At the DFT-PBE level, PtNi2 (space group I4/mmm) shows a ħω_p,c of 6.235 eV, a directionally averaged resistivity–mean free path product of 4.989 10⁻¹⁶ Ω m², an in-plane ρ$_0$ × λ (⊥ c) of 4.699 10⁻¹⁶ Ω m² and a product of resistivity and electron mean free path along the c direction of 5.695 10⁻¹⁶ Ω m². At the DFT-PBE level, Co$_2$FeMn (space group P4mm, #99) (remark: doubtful) shows a ħω_p,c of 4.516 eV, a directionally averaged resistivity–mean free path product of 5.985 10⁻¹⁶ Ω m², an in-plane ρ$_0$ × λ (⊥ c) of 5.193 10⁻¹⁶ Ω m² and a product of resistivity and electron mean free path along the c direction of 8.611 10⁻¹⁶ Ω m².